Al3InO6 [Pc] was studied in PBEsol (remark: doubtful: it includes the strain energy of another functional's geometry), where its energy relative to the composition-weighted average of In2O3 and Al2O3 in their Pbcn forms equals 25.88 meV per atom.